| crystal | symmetry | theory | result |
|---|---|---|---|
| MgCd5SeTe5 | P3m1 | PET-OMat-S (machine-learned potential) | formation energy from the elements -0.57 eV/atom |
| VAl2Fe intermetallic | I4/mmm | r²SCAN | near-Fermi-level density of states (DOS, window half-width ≈ 0.4 eV) 0.522 states/eV per atom; electron spin polarization in an energy window around E_F 12.70 %; largest local spin magnetic moment μ_spin 2.260 μ_B |